Computed values

AgSb3 (P4/mmm) was studied in r²SCAN, where its computed E_gap equals 0.00 eV.